formula & symmetry & functional & highest zone-center phonon frequency with LO-TO splitting [cm-1] \\
\hline
tetragonal erbium phosphate & - & RPBE & 1121 \\
rutile magnesium fluoride & P4₂/mnm, tetragonal & revPBE+D3 & 599 \\